Computed values

compound	case	theory	remark	E_seg at the most favorable segregation site, relative to a substitutional site in bulk Mo (negative if bound) [eV]
Cu impurity at the bcc-Mo Σ13(431)[-111] STGB	A = 1.01 nm² per solute	RPBE	the same calculation in r2SCAN missed its lab check	-0.60
Cl segregant at the N-terminated Mo(110)/TiN(111) coincidence interface	A = 0.98 nm² per solute, coincidence lattice of 14:13 surface meshes, azimuthal rotation 0.8°, TiN strained by 0.2% and -2.7%	RPBE	not checked against measurements; an idealized interface, with no sites tried inside the TiN	-1.43